Computed values

When CuAsS (P-3m1, No. 164) is calculated with optPBE-vdW, the DOS within ~0.2 eV of EF is 0.292 states/eV per atom. We ran r²SCAN+D3(BJ) on ordered InSbS1.5Se1.5 (R3m, No. 160) and found that its lowest zone-center optical phonon frequency (negative if imaginary) is 18.67 cm^-1. When Ru2CuAl (Pmmm) is calculated with MACE-MPA-0 (machine-learned potential), the G_Hill is 95.04 GPa, the isotropic Young's modulus in the Voigt–Reuss–Hill (VRH) scheme is 248.1 GPa, the Hill-averaged Poisson ratio is 0.305, the speed of sound (longitudinal, polycrystalline) is 6.088 km s⁻¹, the shear sound speed (polycrystalline) is 3.223 km s⁻¹ and the Debye temperature from elastic constants is 452.9 K. We ran r²SCAN on MgPb2SSe2 (P-3m1, No. 164) and found that its formation energy per atom is -0.91 eV atom⁻¹. We ran GGA-PBEsol on Pd2InF8 (C2/m, No. 12) (ε_[010] = -0.5%, uniaxial) and found that its lowest zone-center optical phonon frequency (negative if imaginary) is 57.23 cm^-1. When CaAu2AlS4 (I-42m) is calculated with GGA-PBEsol, the DOS within ~0.2 eV of EF is 0.261 states/eV per atom. We ran HSE06+D3 on AsF3 (Ama2) and found that its lowest zone-center optical phonon frequency (negative if imaginary) is 41.94 cm^-1. We ran r²SCAN on TiNb2Al9 (Fmmm, No. 69) and found that its cell parameter a is 5.417 Å, its b-axis lattice constant is 8.584 Å, its lattice constant c is 16.24 Å, its theoretical density is 4.190 g/cm3, its average nearest-neighbor distance is 2.699 Å and its distance from titanium to the closest atom in its first coordination shell is 2.684 Å. When YAlOSe2 (P4/nmm, No. 129) is calculated with TPSS, the calculated energy gap is 1.50 eV. When PbCdSTe (R3m, No. 160) is calculated with mTASK, the hole effective mass (harmonic mean over directions) is 0.572 m₀. We ran r²SCAN on HfNbC2 (R-3m) (+2% biaxial strain in the (11-20) plane) and found that its room-temperature resistivity is 27.6 uOhm cm. When CrCo2 (P63/mmc) is calculated with r²SCAN, the bulk elastic modulus is 276 GPa. When HgZnCdSe3 (Cc) is calculated with r²SCAN+D3(BJ)-ATM, the average volume per atom is 26.5 Å^3/atom. We ran r²SCAN on VAu4 (I4/mmm, No. 139) ((001) in-plane biaxial strain of +1.5%) (remark: without LO-TO splitting) and found that its highest optical phonon frequency at Γ is 243 cm^-1. When HfTa3CN3 (Amm2, No. 38) is calculated with SevenNet-l3i5 (machine-learned potential) (remark: without LO-TO splitting), the highest optical phonon frequency at Γ is 648 cm^-1. We ran DD-r²SCANH on TlAuI2 (C2/m, No. 12) (ε_[001] = +1%, uniaxial) and found that its calculated lowest direct band-gap energy E_dir is 3.530 eV. When HfTiGe2 (P2/m) is calculated with r²SCAN, the cell parameter a is 3.095 Å, the b-axis lattice constant is 3.743 Å, the lattice constant c is 6.169 Å, the theoretical density is 8.887 g/cm3, the average nearest-neighbor distance is 2.649 Å and the angle β between the conventional lattice vectors a and c is 103.7 °. When AgIrCu (P4/nmm, No. 129) is calculated with rSCAN (remark: doubtful: it includes the strain energy of another functional's geometry), the formation energy per atom is 0.26 eV atom⁻¹. We ran r²SCAN on MgAg2Se4 (I41/a) (remark: doubtful: the average over energy may be far from the value at the Fermi level itself, and can even change the other way) and found that its DOS within ~0.4 eV of EF is 0.299 states/eV per atom. We ran r²SCAN on FrKF2 (R-3m, No. 166) ((0001) in-plane biaxial strain of -2.4%) (remark: without LO-TO splitting) and found that its highest optical phonon frequency at Γ is 252 cm^-1. When NbTi2Ru3 (P4/mmm) is calculated with PET-OMAD-S (machine-learned potential), the lowest zone-center optical phonon frequency (negative if imaginary) is 103.7 cm^-1. We ran PET-MAD-S 1.6 (machine-learned potential) on YRh2Sn (I4/mmm, No. 139) (remark: doubtful: it relaxed to a cell whose proportions differ from the given one's by over 8%) and found that its lowest zone-center optical phonon frequency (negative if imaginary) is 110.4 cm^-1. When InGaPBi (P3m1, No. 156) is calculated with WC (remark: without LO-TO splitting), the highest optical phonon frequency at Γ is 323 cm^-1. We ran HSE12 on La2Ge2Se (R-3m, No. 166) (shear strain of +2.25% between the [0001] and [11-20] directions) and found that its DOS within ~0.2 eV of EF is 0.243 states/eV per atom, its strain energy Es is 1.932 meV/atom and its shear stress is 1.067 GPa.